## interstitial H near the interface of monoclinic ZrO2(001) on amorphous SiO2, 0.9 Å into the amorphous SiO2 from interface 1, bonded to 1 O at charge +1, bonded to 1 Si at charge -1
r²SCAN results
remark: one site in one model; one charge is only metastable; the H stays a proton, with its electrons on the stack's own atoms; its depth differs with its charge; the same calculation in HSE06 missed its lab check
thermodynamic transition level ε(+1/0) referenced to the valence band maximum of monoclinic ZrO2: 4.61 eV